{"compound": "Co2Cs3F9Pb", "space_group": "P-3m1, no. 164", "method": "r2SCAN+U", "mean Bader basin volume (Cs) [Å³]": 30.5, "mean Bader basin volume (Pb) [Å³]": 20.0, "mean Bader basin volume (Co) [Å³]": 9.5, "mean Bader basin volume (F) [Å³]": 14.1}